Formula	System	Method	Remark	Ga 2p chemical shift in binding energy, referenced to the average of all Ga sites in the defect-free film [eV]
InGaZnO4 (amorphous, low density, 5.53 g/cm³)	Ga atom (neighbours O at 1.79, 1.83, 1.89 and 1.95 Å; nearest metal Zn at 2.82 Å; 3.06 Å from the defect) at an O vacancy (charge +2; the missing O was bonded to 1 In and 2 Ga; nearest metals In at 2.3 Å, Ga at 2.5 Å, Zn at 2.9 Å, Ga at 3.1 Å and Ga at 3.5 Å)	LAK ΔSCF on r2SCAN geometries	not checked against measurements; a learned potential made the glass; without the cell's charged background, about 0.2 eV higher per unit of positive charge	0.50